Calculated properties

rhombohedral AlVGe2 (space group R3m), under 20 GPa
functional: DFT (PBEsol)
average volume per atom: 13.5 Å³ per atom

orthorhombic AuSn2Sb2 (space group Aea2), ε_biax = +1% in the (001) plane
functional: SevenNet-0 (machine-learned potential)
strain energy per atom: 0.603 meV per atom
direction-averaged in-plane stress σ_ip (positive for tension): 0.353 GPa

ThFe2 (space group Fd-3m), no spin
functional: DFT-LDA
density of states within about 0.2 eV of the Fermi energy: 1.818 states/eV per atom
E − E_FM (reference started ferromagnetic): 50.08 meV per Fe atom

rhombohedral ordered In0.2Al0.8P (space group R3m)
functional: DFT (PBEsol)
calculated band gap: 1.00 eV